| Formula | Symmetry | Case | Theory | Remark | Result | experiment |
|---|---|---|---|---|---|---|
| GeSb₂Te₄ (GST-124) | R3m, rhombohedral | - | PET-OMat-S (machine-learned potential) | doubtful: it includes the strain energy of another functional's geometry | formation energy from the elements -0.1 eV/atom | GeSb2Te4 (layered tetradymite-like, R-3m): formation enthalpy = -79.14 kJ/mol, or -0.1172 eV/atom (298 K, silver-saturated, extrapolated from 455-505 K, EMF of galvanic cells) |
| 1T-stannic sulfide | - | two-dimensional structure, 2-layer-thick film | PBE+D3 | - | energy of cleavage 0.3 J m-2 | - |
| MgGa₂O₄ (magnesium gallium oxide) | I4₁/amd, tetragonal | substitutional indium on the gallium site, 1/8 substitution | DFT-PBE | - | substitution energy 1.2 eV | - |
| TiO2 | - | (110) film, about 10 Å thick | DFT (LDA) | - | IP 7.7 eV | - |